Simulation summary

When HfSbTe₄ [C2/m, monoclinic] is calculated with r²SCAN+rVV10, the minimum Hf–Te interatomic distance is 2.88 Å and the minimum Sb–Te interatomic distance is 2.99 Å.
When SrHfCl6 [R-3] is calculated with r²SCAN+rVV10, the minimum Hf–Cl interatomic distance is 2.45 Å and the minimum Sr–Cl interatomic distance is 2.90 Å.
When TcCrPbO₆ [P312, trigonal] is calculated with r2SCAN meta-GGA, the minimum Tc–O interatomic distance is 1.89 Å, the minimum Cr–O interatomic distance is 1.93 Å and the minimum Pb–O interatomic distance is 2.50 Å.
When ZnPd₁₂Fe₃ [P4/mmm, tetragonal] is calculated with r2SCAN meta-GGA, the minimum Fe–Pd interatomic distance is 2.68 Å, the NN Pd–Pd separation is 2.72 Å and the minimum Pd–Zn interatomic distance is 2.73 Å.
We ran r²SCAN+U on IrCu₂Cs₂O₆ [R3̄m, rhombohedral] and found that its minimum Cu–O interatomic distance is 1.84 Å, its minimum Ir–O interatomic distance is 1.91 Å and its minimum Cs–O interatomic distance is 3.12 Å.
We ran r²SCAN+U on UFr₂Cl₆ [P3̄m1, trigonal] and found that its minimum U–Cl interatomic distance is 2.64 Å and its minimum Fr–Cl interatomic distance is 3.78 Å.
We ran r2SCAN meta-GGA on PdGd₂Si₃ [P6/mmm, hexagonal] and found that its NN Si–Si separation is 2.34 Å, its minimum Pd–Si interatomic distance is 2.37 Å, its minimum Gd–Si interatomic distance is 3.12 Å and its minimum Gd–Pd interatomic distance is 3.13 Å.
When Al₄IrCa [Pmma, orthorhombic] is calculated with r2SCAN meta-GGA, the minimum Ir–Al interatomic distance is 2.38 Å and the minimum Ca–Ir interatomic distance is 2.96 Å.
We ran r²SCAN+rVV10 on C3H2AgN3O3 [P21/c] and found that its minimum N–H interatomic distance is 1.01 Å, its minimum C–N interatomic distance is 1.16 Å, its minimum O–N interatomic distance is 1.25 Å, its minimum C–O interatomic distance is 1.27 Å and its minimum Ag–N interatomic distance is 2.28 Å.
When InZr₃Hf₂ [Pmc2₁, orthorhombic] is calculated with r2SCAN meta-GGA, the NN Zr–Zr separation is 3.03 Å, the minimum Hf–In interatomic distance is 3.10 Å and the minimum Hf–Zr interatomic distance is 3.10 Å.
We ran r2SCAN meta-GGA on Zn₄MgCa₂Ge₃ [P4̄m2, tetragonal] and found that its minimum Zn–Ge interatomic distance is 2.44 Å, its minimum Mg–Zn interatomic distance is 2.63 Å and its minimum Ca–Ge interatomic distance is 3.16 Å.
We ran r²SCAN+rVV10 on PaBa₂Tl₃S₆ [C2/m, monoclinic] and found that its minimum Pa–S interatomic distance is 2.64 Å, its minimum Tl–S interatomic distance is 3.08 Å and its minimum Ba–S interatomic distance is 3.11 Å.
We ran r2SCAN meta-GGA on GaZnNi [Amm2, orthorhombic] and found that its minimum Ni–Ga interatomic distance is 2.43 Å and its minimum Ni–Zn interatomic distance is 2.43 Å.
We ran r2SCAN meta-GGA on Pt₂NiCo [P4/mmm, tetragonal] and found that its minimum Co–Pt interatomic distance is 2.64 Å and its minimum Ni–Pt interatomic distance is 2.64 Å.
When Pt₂Sr₃Ge₄ [C2/m, monoclinic] is calculated with r2SCAN meta-GGA, the minimum Pt–Ge interatomic distance is 2.42 Å and the minimum Sr–Ge interatomic distance is 3.34 Å.
We ran r²SCAN+U on CrCa₂F₆ [P4₂/mnm, tetragonal] and found that its minimum Cr–F interatomic distance is 2.01 Å and its minimum Ca–F interatomic distance is 2.20 Å.